{"compound": "Ca3BiClBr2", "space_group": "P4/mmm", "method": "optB88-vdW", "electron effective mass [mₑ]": 0.39}
{"compound": "C₁₂Cl₈N₄Se₂", "space_group": "C2/m", "method": "rVV10", "remark": "doubtful: the gap is so narrow that the bands may be inverted", "electron effective mass [mₑ]": 6.93}
{"compound": "C2As2F12N2Te4", "space_group": "P21/c", "system": "at 2 GPa", "method": "rVV10", "electron effective mass [mₑ]": 1.20}
{"compound": "PbMg₂S₃", "space_group": "P3m1", "method": "GLLB-SC", "electron effective mass [mₑ]": 0.79}
{"compound": "MgGa₂O₄", "space_group": "Pnma", "system": "+2.25% shear strain between [100] and [010]", "method": "DFT-PBEsol", "electron effective mass [mₑ]": 0.26}
{"compound": "CaLa2SnO6", "space_group": "R-3", "method": "SG4", "electron effective mass [mₑ]": 0.56}
{"compound": "GeTeF₆", "space_group": "R-3", "system": "at 15 GPa", "method": "DFT-PBEsol", "remark": "doubtful", "electron effective mass [mₑ]": 0.75}
{"compound": "Mo₃SSe₅", "space_group": "Cm", "system": "+1.5% biaxial strain in the (001) plane, other dimensions held", "method": "r²SCAN+D3(BJ)", "remark": "doubtful", "electron effective mass [mₑ]": 0.73}
{"compound": "NaCa2BiO5", "space_group": "Immm", "method": "DFT-HSE06", "electron effective mass [mₑ]": 0.51}
{"compound": "Ge₆SnSi₃C₆", "space_group": "Pm", "method": "DFT-r2SCAN", "electron effective mass [mₑ]": 0.32}
{"compound": "KAsHf₂O₆", "space_group": "Amm2", "system": "at 6 GPa", "method": "DFT-r2SCAN", "electron effective mass [mₑ]": 1.20}
{"compound": "Cs₂NaCoC₆N₆", "space_group": "Fm-3m", "method": "DFT-PBEsol", "remark": "doubtful: two programs disagree under PBEsol", "electron effective mass [mₑ]": 6.16}